monoclinic GaAlIn8P4Sb6 (space group C2) was studied in OFR2 (remark: doubtful: it includes the strain energy of another functional's geometry), where its mixing enthalpy with respect to Imm2 In4AlP2Sb3 and Imm2 In4GaP2Sb3 equals 0.456 meV/atom.